DFT results

H-terminated Si(100)-(2×1) (one H per dimer atom), etch step (*Si)2(*SiH)CF + HF(g) → (*Si)2CHF + *SiHF (HF breaking the C-Si dimer bond; C in place of the reacting Si atom), lateral cell size: 1.18 nm² / transition-state theory on HSE06-D3(BJ)//r2SCAN+rVV10 (remark: r2SCAN+rVV10 missed its lab check on barriers) / common logarithm of the rate in s⁻¹ per empty site for crossing the barrier from the gas at 1 Torr and 25 °C: -21.7 / common logarithm of the rate in s⁻¹ per empty site for crossing the barrier from the gas at 1 Torr and 250 °C: -10.9 / common logarithm of the rate in s⁻¹ per empty site for crossing the barrier from the gas at 1 Torr and 600 °C: -5.1 / log10 of the forward rate constant (s⁻¹) at 25 °C, starting from the adsorbed reactant: -15.8 / log10 of the forward rate constant (s⁻¹) at 250 °C, starting from the adsorbed reactant: -3.6
Cl-passivated Si(001)-(2×1), reaction SiCl2(g) + Cl* → SiCl3* (insertion in a surface bond) at a surface Ge atom next to Ge, 2.36 nm² simulation cell / transition-state theory on HSE06-D3(BJ)//r2SCAN+rVV10 (remark: not checked against measurements) / lg(r/s⁻¹) per free surface site, gas → TS, 1 Torr, 400 °C: 2.1 / lg(r/s⁻¹) per free surface site, gas → TS, 1 Torr, 600 °C: 2.0 / lg(r/s⁻¹) per free surface site, gas → TS, 1 Torr, 800 °C: 2.0 / lg(r/s⁻¹) per free surface site, gas → TS, 1 Torr, 1000 °C: 1.9 / base-10 logarithm of the rate constant (s⁻¹) at 400 °C, with the adsorbed state as the initial state: 10.2 / base-10 logarithm of the rate constant (s⁻¹) at 600 °C, with the adsorbed state as the initial state: 10.6
hydroxylated low-cristobalite SiO$_{2}$(101) with 4.9 non-geminal silanols per nm², etch step (*CH2)(*O)2SiF + CH3F(g) → (*O)2SiF2 + *CH2(CH3) (CH3F breaking the Si-C back bond; CH2 in place of one of the site's O neighbours), in-plane supercell area: 1.63 nm2 / transition-state theory on ωB97M-V//r2SCAN+rVV10 with a CCSD(T) cluster correction (remark: r2SCAN+rVV10 missed its lab check on barriers) / log10 of the pseudo-first-order rate constant in s⁻¹ per free site, from the gas at 1 Torr and 25 °C: -51.4 / log10 of the pseudo-first-order rate constant in s⁻¹ per free site, from the gas at 1 Torr and 250 °C: -28.4 / log10 of the pseudo-first-order rate constant in s⁻¹ per free site, from the gas at 1 Torr and 600 °C: -15.9 / base-10 logarithm of the forward rate constant in s⁻¹ at 25 °C, with the adsorbed state as the initial state: -46.5 / base-10 logarithm of the forward rate constant in s⁻¹ at 250 °C, with the adsorbed state as the initial state: -21.6 / base-10 logarithm of the forward rate constant in s⁻¹ at 600 °C, with the adsorbed state as the initial state: -8.3
bare surface of noncrystalline InGaZnO$_{4}$, etch step CH2F2(g) → CH2F (on 1 O) + F (on 2 Zn) (CH2F2 breaking its C-F bond), lateral cell size: 1.16 nm² / transition-state theory on rev-vdW-DF2//r2SCAN+rVV10 (remark: not checked against measurements; one patch of a glass that a learned potential made) / common logarithm of the rate in s⁻¹ per empty site for crossing the barrier from the gas at 1 Torr and 25 °C: -10.3 / common logarithm of the rate in s⁻¹ per empty site for crossing the barrier from the gas at 1 Torr and 250 °C: -5.2 / common logarithm of the rate in s⁻¹ per empty site for crossing the barrier from the gas at 1 Torr and 600 °C: -2.2 / log10 of the forward rate constant (s⁻¹) at 25 °C, starting from the adsorbed reactant: -9.6 / log10 of the forward rate constant (s⁻¹) at 250 °C, starting from the adsorbed reactant: -0.1 / log10 of the forward rate constant (s⁻¹) at 600 °C, starting from the adsorbed reactant: 5.0
H-covered AlN(0001)-2×2 with N adatoms, reaction SiH4(g) + H* → SiH3* + H2(g) (exchange with a surface group; the molecule's H atom bonds to the surface group's H atom, and the rest of the molecule stays on the surface) at a surface N adatom, 1.00 nm² cell / transition-state theory on RPBE//r2SCAN+rVV10 (remark: not checked against measurements) / lg(r/s⁻¹) per free surface site, gas → TS, 1 Torr, 1100 °C: -7.6 / lg(r/s⁻¹) per free surface site, gas → TS, 1 Torr, 1350 °C: -5.8 / lg(r/s⁻¹) per free surface site, gas → TS, 1 Torr, 1600 °C: -4.5
otherwise H-covered (000$\bar{1}$) surface of 4H-SiC, reaction N2(g) → N2* (addition to dangling bonds; one N atom bonds to each site) at two neighbouring top atoms (bare C and bare C), 0.98 nm² simulation cell / transition-state theory on RPBE//r2SCAN+rVV10 (remark: r2SCAN+rVV10 missed its lab check on barriers; a spin crossing wasn't calculated; its electronic state is in doubt) / lg(r/s⁻¹) per free surface site, gas → TS, 1 Torr, 1100 °C: 0.1 / lg(r/s⁻¹) per free surface site, gas → TS, 1 Torr, 1350 °C: 0.7 / lg(r/s⁻¹) per free surface site, gas → TS, 1 Torr, 1600 °C: 1.1
otherwise hydrogen-covered germanium (110) surface, reaction SnH4(g) → SnH3* + H* (dissociative adsorption) at two bonded surface atoms (bare Ge and bare Ge), 1.36 nm² simulation cell / transition-state theory on rev-vdW-DF2//r2SCAN+rVV10 (remark: r2SCAN+rVV10 missed its lab check on barriers) / lg(r/s⁻¹) per free surface site, gas → TS, 1 Torr, 300 °C: 1.2 / lg(r/s⁻¹) per free surface site, gas → TS, 1 Torr, 400 °C: 1.3 / lg(r/s⁻¹) per free surface site, gas → TS, 1 Torr, 500 °C: 1.5 / base-10 logarithm of the rate constant (s⁻¹) at 300 °C, with the adsorbed state as the initial state: 8.3 / base-10 logarithm of the rate constant (s⁻¹) at 400 °C, with the adsorbed state as the initial state: 8.9 / base-10 logarithm of the rate constant (s⁻¹) at 500 °C, with the adsorbed state as the initial state: 9.3
beta-Si$_{3}$N$_{4}$ (0001) surface bearing 6.0 NH$_{2}$ and 6.0 NH per nm², etch step (*N)2(*NH)SiF + H2O(g) → (*N)(*NH)SiF(OH) + *NH (H2O breaking the Si-N back bond (to *N)), in-plane supercell area: 1.50 nm2 / transition-state theory on r2SCAN+rVV10 (remark: this method missed its lab check on barriers; a lower path may exist) / log10 of the pseudo-first-order rate constant in s⁻¹ per free site, from the gas at 1 Torr and 25 °C: -32.9 / log10 of the pseudo-first-order rate constant in s⁻¹ per free site, from the gas at 1 Torr and 250 °C: -18.1 / log10 of the pseudo-first-order rate constant in s⁻¹ per free site, from the gas at 1 Torr and 600 °C: -10.1 / base-10 logarithm of the forward rate constant in s⁻¹ at 25 °C, with the adsorbed state as the initial state: -29.8 / base-10 logarithm of the forward rate constant in s⁻¹ at 250 °C, with the adsorbed state as the initial state: -12.3 / base-10 logarithm of the forward rate constant in s⁻¹ at 600 °C, with the adsorbed state as the initial state: -3.0